Simulation summary

We ran r²SCAN on the C_O + O_C antisite pair in LiH$_{2}$C$_{5}$O$_{4}$ [P$\bar{1}$] (charge: 0) (remark: ends as another defect, in which an exchanged atom lies far from the site that it was given) and found that its energy to exchange two nearby atoms is 4.35 eV.
We ran r²SCAN on Gd and Ru on each other's sites in Gd5Ru2O12 [C2/m] (charge: 0) and found that its energy to exchange two nearby atoms is 3.28 eV.
When the Au_Zn + Zn_Au antisite pair in zinc gold fluoride (ZnAu$_{2}$F$_{8}$) [P2$_{1}$/c] (charge: 0) is calculated with r²SCAN, the energy to exchange two nearby atoms is 2.19 eV.
We ran r²SCAN on the Ga_Rh + Rh_Ga antisite pair in Y-Rh-Ga compound Y$_{3}$Rh$_{3}$Ga$_{8}$ [Immm] (charge: 0) and found that its energy to exchange two nearby atoms is 0.39 eV.
We ran r²SCAN on the Si_Zr + Zr_Si antisite pair in D88 Zr$_{5}$Si$_{3}$ (charge: 0) and found that its energy to exchange two nearby atoms is 4.86 eV.
When the Ba_W + W_Ba antisite pair in barium tungsten oxide (Ba$_{3}$W$_{2}$O$_{9}$) [R$\bar{3}$c] (charge: 0) is calculated with r²SCAN (remark: ends as another defect, in which an exchanged atom lies far from the site that it was given), the energy to exchange two nearby atoms is 7.25 eV.
When Bi and Sr on each other's sites in SrBi(CO3)2 [C2/c] (charge: 0) is calculated with r²SCAN (remark: Another defect let the crystal relax to a form that is 5 meV per atom lower, so the crystal may be unstable, though in a metal so small a gain may come from the sampling of k-points), the energy to exchange two nearby atoms is 1.16 eV.
When the Al_Pt + Pt_Al antisite pair in Sr-Pt-Al compound SrPt$_{3}$Al$_{2}$ [P6/mmm] (charge: 0) is calculated with r²SCAN, the energy to exchange two nearby atoms is 2.33 eV.
We ran r2SCAN+rVV10 on the Cd_Te + Te_Cd antisite pair in Cd$_{4}$Te$_{3}$Se [Pmm2] (charge: 0) (remark: ends as another defect, in which an exchanged atom lies far from the site that it was given) and found that its energy to exchange two nearby atoms is 2.08 eV.
We ran r²SCAN on the Nb_Sr + Sr_Nb antisite pair in strontium niobium oxide (Sr$_{5}$Nb$_{5}$O$_{17}$) [Pnnm] (charge: 0) and found that its energy to exchange two nearby atoms is 3.29 eV.
When the Mg_Ti + Ti_Mg antisite pair in magnesium titanium nitride (MgTi$_{3}$N$_{4}$) [Cmmm] (charge: 0) is calculated with r²SCAN, the energy to exchange two nearby atoms is 0.06 eV.
When the In_S + S_In antisite pair in tetragonal In$_{2}$S$_{3}$ (charge: 0) is calculated with r²SCAN (remark: ends as another defect, in which an exchanged atom lies far from the site that it was given), the energy to exchange two nearby atoms is 3.55 eV.
We ran r²SCAN on the Al_F + F_Al antisite pair in α-AlF$_{3}$ (charge: 0) (remark: ends as another defect, in which an exchanged atom lies far from the site that it was given) and found that its energy to exchange two nearby atoms is 8.05 eV.
We ran r²SCAN on the Cu_In + In_Cu antisite pair in Ca-Cu-In compound CaCuIn$_{2}$ [Cmcm] (charge: 0) and found that its energy to exchange two nearby atoms is 0.80 eV.
We ran r²SCAN on Cu and W on each other's sites in Cu3WO6 [Pa-3] (charge: 0) and found that its energy to exchange two nearby atoms is 3.57 eV.
We ran r²SCAN on the Mn_Si + Si_Mn antisite pair in ytterbium manganese silicide (YbMn$_{2}$Si$_{2}$) [I4/mmm] (charge: 0) and found that its energy to exchange two nearby atoms is 2.44 eV.
When the Co_Si + Si_Co antisite pair in hafnium cobalt silicide (Hf$_{3}$Co$_{2}$Si$_{3}$) [Cmcm] (charge: 0) is calculated with r²SCAN, the energy to exchange two nearby atoms is 1.98 eV.
We ran r2SCAN+U on the Fe_Mg + Mg_Fe antisite pair in magnesium iron fluoride (MgFeF$_{4}$) [C2/c] (charge: 0) and found that its energy to exchange two nearby atoms is 0.08 eV.
When the Cu_Sn + Sn_Cu antisite pair in La-Cu-Sn compound LaCuSn [P6$_{3}$/mmc] (charge: 0) is calculated with r²SCAN, the energy to exchange two nearby atoms is 1.27 eV.
We ran r²SCAN on the B_Fe + Fe_B antisite pair in yttrium iron boride (YFe$_{2}$B$_{2}$) [I4/mmm] (charge: 0) and found that its energy to exchange two nearby atoms is 3.05 eV.
We ran r²SCAN on the Fe_Ge + Ge_Fe antisite pair in iron germanide (Fe$_{6}$Ge$_{5}$) [C2/m] (charge: 0) and found that its energy to exchange two nearby atoms is 0.72 eV.
We ran r2SCAN+U on V/Zn site exchange in zinc vanadium oxide (ZnV$_{3}$O$_{8}$) [Iba2] (charge: 0) and found that its energy to exchange two nearby atoms is 0.14 eV.
When the Bi_Cu + Cu_Bi antisite pair in bismuth copper fluoride (BiCuF$_{6}$) [R$\bar{3}$] (charge: 0) is calculated with r²SCAN, the energy to exchange two nearby atoms is 0.40 eV.
When the La_Pd + Pd_La antisite pair in La-Pd compound LaPd [Cmcm] (charge: 0) is calculated with r²SCAN, the energy to exchange two nearby atoms is 2.46 eV.
When the Ga_Sb + Sb_Ga antisite pair in hafnium gallium antimonide (Hf$_{5}$GaSb$_{3}$) [P6$_{3}$/mcm] (charge: 0) is calculated with r²SCAN, the energy to exchange two nearby atoms is 0.78 eV.
We ran r2SCAN+rVV10 on the Te_Zn + Zn_Te antisite pair in Zn$_{4}$TeSe$_{3}$ [R3m] (charge: 0) and found that its energy to exchange two nearby atoms is 4.47 eV.
We ran r²SCAN on the N_P + P_N antisite pair in chalcopyrite-type CuPN$_{2}$ (charge: 0) and found that its energy to exchange two nearby atoms is 7.47 eV.
When Cu and Mn on each other's sites in La4Cu6MnS10 [P-1] (charge: 0) is calculated with r²SCAN (remark: ends as another defect, in which an exchanged atom lies far from the site that it was given), the energy to exchange two nearby atoms is 0.57 eV.
We ran r²SCAN on Mg and Pb on each other's sites in LaPrMgPb [F-43m] (charge: 0) and found that its energy to exchange two nearby atoms is -0.26 eV.
When the Si_Zn + Zn_Si antisite pair in Zn$_{2}$SiO$_{4}$ [I$\bar{4}$2d] (charge: 0) is calculated with r²SCAN, the energy to exchange two nearby atoms is 3.46 eV.
When the Cd_Zn + Zn_Cd antisite pair in cadmium zinc telluride (Cd$_{7}$ZnTe$_{8}$) [F$\bar{4}$3m] (charge: 0) is calculated with r2SCAN+rVV10, the energy to exchange two nearby atoms is -0.15 eV.
We ran r2SCAN+rVV10 on the Mo_Zr + Zr_Mo antisite pair in zirconium molybdenum oxide (ZrMo$_{2}$O$_{8}$) [C2/m] (charge: 0) and found that its energy to exchange two nearby atoms is 2.65 eV.